DFT results

Task: estimate the DFT (r2SCAN) result for the La-Sc-Rh-Zn compound La₅ScRh₂Zn₄ (I4mm).
Answer: V/N 24.0 Å³ per atom

Task: estimate the DFT (r2SCAN) result for Cu₂ZnGeTe₄ (I4̄2m).
Answer: lowest q = 0 optical phonon frequency ν_opt (minus sign if imaginary) 55.30 cm^-1

Task: estimate the DFT-PBEsol result for the Ta-Rh-Pb compound TaRhPb (F4̄3m).
Answer: formation energy from the elements -0.10 eV per atom

Q: What does DFT (r2SCAN) give for ordered ZnSe₀.₂₅Te₀.₇₅ (R3̄m) (cell parameters taken from Sn₄SeTe₃)?
A: The electronic DOS in a window of about ±0.2 eV centered on the Fermi energy is 0.463 states/eV per atom.

Task: estimate the DFT-PBEsol result for LuZrTi₂P₂ (lutetium zirconium titanium phosphide) (I4mm) ((001) biaxial strain, ε = +1.5%).
Answer: lowest q = 0 optical phonon frequency ν_opt (minus sign if imaginary) 123.2 cm^-1

Task: estimate the HSE06+D3(BJ) result for ordered In₂S₀.₅Se₁.₅Te (R3m).
Answer: electronic DOS in a window of about ±0.2 eV centered on the Fermi energy 0.100 states/eV per atom

Q: What does DFT (LDA) give for Rb2ZnGeSe4 (I-42m) (-1% biaxial strain in the (100) plane)?
A: The energy relative to the unstrained structure is 1.254 meV atom⁻¹ and the mean biaxial stress (tension positive) is -0.744 GPa.

Task: estimate the DFT (r2SCAN) result for CsH₂P (Cm).
Answer: static dielectric constant κ 9.3